Calculated properties

Q: What does r2SCAN give for Pt2Sb2ScY (space group Pm)?
A: The theoretical least direct gap with spin-orbit coupling is 0.52 eV.

Task: estimate the r2SCAN+rVV10 result for I6K2LiTl3 (space group C2/m).
Answer: theoretical least direct gap with spin-orbit coupling 2.82 eV

Q: What does r2SCAN+rVV10 give for CsAcS2 (space group R-3m)?
A: The theoretical least direct gap with spin-orbit coupling is 2.90 eV.

Task: estimate the r2SCAN+rVV10 result for Ag3Bi2KRb2 (space group R-3m).
Answer: theoretical least direct gap with spin-orbit coupling 1.21 eV

Q: What does r2SCAN give for LiS3Ta (space group C2/m)?
A: The theoretical least direct gap with spin-orbit coupling is 1.32 eV.

Q: What does r2SCAN+rVV10 give for RbTe2F9 (space group P-1)?
A: The theoretical least direct gap with spin-orbit coupling is 5.08 eV.

Q: What does r2SCAN give for Pd2S3Tl (space group P-3m1)?
A: The theoretical least direct gap with spin-orbit coupling is 0.69 eV.

Task: estimate the r2SCAN+rVV10 result for Cl3HSn (space group P21/c).
Answer: theoretical least direct gap with spin-orbit coupling 3.82 eV

Q: What does r2SCAN+rVV10 give for C16H14I2N2 (space group P21/c)?
A: The theoretical least direct gap with spin-orbit coupling is 3.02 eV.

Task: estimate the r2SCAN result for CrCsO4Tl (space group P21/m).
Answer: theoretical least direct gap with spin-orbit coupling 2.66 eV

Q: What does r2SCAN give for Ac2Cs3O6Y (space group C2/m)?
A: The theoretical least direct gap with spin-orbit coupling is 2.71 eV.

Task: estimate the r2SCAN result for N2Na3Os (space group P21/c).
Answer: theoretical least direct gap with spin-orbit coupling 0.91 eV

Q: What does r2SCAN+rVV10 give for Na4S4Th (space group C2/m)?
A: The theoretical least direct gap with spin-orbit coupling is 3.00 eV.

Experiment gives Ba4Sb2Se11Si (Cmc21) a band gap of 1.43 eV (orthorhombic).
Task: estimate the r2SCAN+rVV10 result for Ba4Sb2Se11Si (space group Cmc21).
Answer: theoretical least direct gap with spin-orbit coupling 1.26 eV

Q: What does r2SCAN+rVV10 give for Tl2SrCeS4 (space group P2/m)?
A: The theoretical least direct gap with spin-orbit coupling is 0.40 eV.

Task: estimate the r2SCAN result for Cs2HfMo3O12 (space group C2/c).
Answer: theoretical least direct gap with spin-orbit coupling 4.25 eV

Q: What does r2SCAN+rVV10 give for Zn3PI3 (space group Pm)?
A: The theoretical least direct gap with spin-orbit coupling is 2.37 eV.

Task: estimate the r2SCAN result for BiMg2O6Tl (space group R3).
Answer: theoretical least direct gap with spin-orbit coupling 1.26 eV

Q: What does r2SCAN give for BiO8Se2Tl (space group R-3)?
A: The theoretical least direct gap with spin-orbit coupling is 3.25 eV.

Q: What does r2SCAN give for BiCuGe2O6 (space group C2/c)?
A: The theoretical least direct gap with spin-orbit coupling is 1.27 eV.

Q: What does r2SCAN+rVV10 give for Ba2SnS4 (space group Ama2)?
A: The theoretical least direct gap with spin-orbit coupling is 2.94 eV.

Q: What does r2SCAN+rVV10 give for C13H8Br2INO (space group P-1)?
A: The theoretical least direct gap with spin-orbit coupling is 2.16 eV.

Task: estimate the r2SCAN+rVV10 result for pyrite-type magnesium ditelluride (space group Pa-3).
Answer: theoretical least direct gap with spin-orbit coupling 1.27 eV

Q: What does r2SCAN+rVV10 give for Cs2TlBiCl6 (space group P21/c)?
A: The theoretical least direct gap with spin-orbit coupling is 1.61 eV.